r2SCAN meta-GGA run on MgZn5Sc3As6 (magnesium zinc scandium arsenide) [No. 146] finished: energy of formation = -0.65 eV/atom
rev-vdW-DF2 run on ordered Hf0.5Zr0.5I0.5Br1.5Cl [No. 1] finished: energy of formation = -1.65 eV/atom
PET-MAD-S 1.6 (machine-learned potential) run on Li3BrI2 [Imm2] finished: energy of formation = -1.62 eV/atom
PET-OMat-S (machine-learned potential) run on Rh4Ni3PtGe4 (rhodium nickel platinum germanide) [No. 215] finished: energy of formation = -0.34 eV/atom
PET-OMAD-S (machine-learned potential) run on Ba2AuCu intermetallic [No. 225] finished: energy of formation = -0.22 eV/atom
DFT (PBEsol) run on PbCu4GeS4Se2 [No. 8] finished: energy of formation = -0.27 eV/atom
AM05 run on Sc2Pd2Ge (scandium palladium germanide) [No. 15] (remark: doubtful: it includes the strain energy of another functional's geometry) finished: energy of formation = -0.90 eV/atom
mBEEF run on Na2AgBi3ZrS8 [C2/m] (remark: doubtful: it includes the strain energy of another functional's geometry) finished: energy of formation = -0.84 eV/atom
r2SCAN meta-GGA run on PtPdIr2Ca4N4 [No. 69] finished: energy of formation = -0.77 eV/atom
r2SCAN meta-GGA run on LaCu2P2 (lanthanum copper phosphide) [No. 164] finished: energy of formation = -0.80 eV/atom
r2SCAN meta-GGA run on ordered Sr0.8Ca0.2Te [No. 139] finished: energy of formation = -2.01 eV/atom
DFT-LDA run on RbKMgH4 (rubidium potassium magnesium hydride) [No. 107] (remark: doubtful: it includes the strain energy of another functional's geometry) finished: energy of formation = -0.45 eV/atom
r2SCAN meta-GGA run on ordered In0.25Al0.75As0.5Sb0.5 [No. 160] finished: energy of formation = -0.36 eV/atom
vdW-DF-cx run on Ti5VIr6 intermetallic [No. 71] (remark: doubtful: it includes the strain energy of another functional's geometry) finished: energy of formation = -0.86 eV/atom
r2SCAN meta-GGA run on CdPb2SeTe2 [No. 12] finished: energy of formation = -0.52 eV/atom
PET-OMat-S (machine-learned potential) run on ordered Hf0.5Zr0.5STe [No. 8], isolated sheet, 1 layer (remark: doubtful: it includes the strain energy of another functional's geometry) finished: energy of formation = -1.22 eV/atom